Calculated properties

Rh-Pd-Ni compound RhPd4Ni4 [#139], (110)-oriented surface, 22.4 Å thick / MACE-MPA-0 (machine-learned potential) / E_surf 1.60 J m⁻²
YAgSnTe3 (yttrium silver tin telluride) [#11], (110)-oriented surface, 7.6 Å thick / r²SCAN+SOC (remark: doubtful: it includes the strain energy of another functional's geometry) / E_surf 0.30 J m⁻²
Nb3Ge2 (niobium germanide) [#127], (100)-oriented surface, 10.2 Å thick / PBEsol / E_surf 2.35 J m⁻²
Pd-Au-Al compound PdAuAl4 [#123], (101)-oriented surface, 3.4 Å thick / MACE-MPA-0 (machine-learned potential) / E_surf 0.93 J m⁻²
Y-Pd-Cu-Zn compound Y4PdCu2Zn [#166], (11-20)-oriented surface, 12.2 Å thick / r²SCAN+rVV10 (remark: doubtful: it includes the strain energy of another functional's geometry) / E_surf 1.33 J m⁻²
TlPtAsO6 [#149], (11-20)-oriented surface, 10.2 Å thick / PBEsol / E_surf 1.36 J m⁻²
MgLa2N2 (magnesium lanthanum nitride) [#139], (100)-oriented surface, 9.3 Å thick / PBEsol / E_surf 1.19 J m⁻²
PdAu6In2 [C2/m], (010) surface, 6.2 Å film / PBEsol / E_surf 1.13 J m⁻²
Ca5Pt2 [C2/c], (001) surface, 7.5 Å film / SevenNet-l3i5 (machine-learned potential) / E_surf 0.47 J m⁻²
InAl3P4 (indium aluminum phosphide) [#8], (010)-oriented surface, 5.9 Å thick / r²SCAN+D4 / E_surf 1.01 J m⁻²
Ag-Cu-Zn compound AgCu2Zn3 [#123], (110)-oriented surface, 8.0 Å thick / SevenNet-l3i5 (machine-learned potential) / E_surf 1.02 J m⁻²
MnO2 [I4/m], (110) surface, 20.6 Å film / HSE06 (remark: not the ground state) / E_surf 0.89 J m⁻²
TaNbCrFe [P4mm], (110) surface, 6.5 Å film / HSE06 (remark: doubtful: it includes the strain energy of another functional's geometry) / E_surf 2.20 J m⁻²
beta-plumbic oxide, (110)-oriented surface, 3.5 Å thick / PBEsol / E_surf 1.04 J m⁻²
UReB4 (uranium rhenium boride) [#65], (010)-oriented surface, 4.6 Å thick / N12 (remark: doubtful: it includes the strain energy of another functional's geometry) / E_surf 3.24 J m⁻²
Ta-Sn compound TaSn2 [#181], (0001)-oriented surface, 7.4 Å thick / HSE06 (remark: doubtful: it includes the strain energy of another functional's geometry) / E_surf 1.46 J m⁻²
Au-Ag-Ga compound Au2Ag7Ga2 [#12], (110)-oriented surface, 9.3 Å thick / OFR2 (remark: doubtful: it includes the strain energy of another functional's geometry) / E_surf 0.92 J m⁻²
Ni-Cu-Al compound NiCu2Al2 [#8], (010)-oriented surface, 3.5 Å thick / r²SCAN+rVV10 / E_surf 1.99 J m⁻²
Ca-Sc-Cu compound Ca2ScCu9 [#12], (100)-oriented surface, 8.2 Å thick / HSE06 (remark: doubtful: it includes the strain energy of another functional's geometry) / E_surf 0.89 J m⁻²
YRhIn [P-62m], (10-10) surface, 6.4 Å film / r²SCAN / E_surf 1.36 J m⁻²
TiAuAl [I4mm], (110) surface, 10.4 Å film / HSE06 (remark: doubtful: it includes the strain energy of another functional's geometry) / E_surf 1.57 J m⁻²
Au-Sn compound Au8Sn [#139], (001)-oriented surface, 4.1 Å thick / HSE12 (remark: doubtful: it includes the strain energy of another functional's geometry) / E_surf 0.93 J m⁻²
La2Ni3Si2 [C2/m], (001) surface, 5.9 Å film / r²SCAN+rVV10 (remark: doubtful: it includes the strain energy of another functional's geometry) / E_surf 1.68 J m⁻²
RhGe [Pnma], (001) surface, 12.9 Å film / LDA (remark: doubtful: it includes the strain energy of another functional's geometry) / E_surf 1.85 J m⁻²